First-principles data

| crystal | space group | method | remark | energy of formation [eV per atom] |
|---|---|---|---|---|
| HgMn3Te4 | R3m | DFT (LDA) | not the ground state; doubtful: it includes the strain energy of another functional's geometry | 0.42 |
| Ru2GeGa | P4/mmm | DFT-r2SCAN | - | -0.30 |
| HgCdMg2Te4 | Pm | SevenNet-0 (machine-learned potential) | - | -0.56 |
| InNiRuZr | F-43m | BEEF-vdW | - | -0.35 |
| Be7CdS5Se3 | P3m1 | PET-OMat-S+D3(BJ) (machine-learned potential) | - | -0.89 |
| ScCu2CrN | P4/mmm | DFT-r2SCAN | doubtful | 0.07 |
| CuHfGe | P6_3/mmc | DFT-PBEsol | - | -0.51 |
| Ru2ZnMo3V6 | Immm | MACE-MPA-0 (machine-learned potential) | - | -0.17 |
| Al4In2P3Sb3 | P3m1 | DFT-r2SCAN | - | -0.35 |
| GaAu3Sb2 | I4/mmm | DFT-PBEsol | - | -0.05 |
| GaRuSr | P4/nmm | DFT-r2SCAN | - | -0.32 |
| Ni6HfSb | P4/mmm | DFT-PBEsol | - | -0.35 |
| Zn5HgCdTe7 | R3m | DFT (LDA) | doubtful: it includes the strain energy of another functional's geometry | -0.22 |
| W2NbZrGe2 | P4mm | DFT-HSE06 | - | -0.33 |
| In3P2As | Imm2 | DFT-PBEsol | - | -0.20 |
| SnGaAgS4 | I-4 | DFT-r2SCAN | - | -0.57 |